Simulation summary

- Zr2V2C3N in R-3m, on the lattice of Ti2V2C3N: hybrid DFT (HSE06) bulk modulus K 490 GPa
- Ti3Ag in Pm-3m: DFT-PBEsol (remark: without LO-TO splitting) highest optical phonon frequency at Γ 253 1/cm
- MgCl2, 2D sheet, under an in-plane biaxial strain of +1%: TASK E_vac − E_VBM 8.92 eV
- Zr2N2O in I4/mmm: SevenNet-l3i5+D3(BJ) (machine-learned potential) E_form -2.05 eV atom⁻¹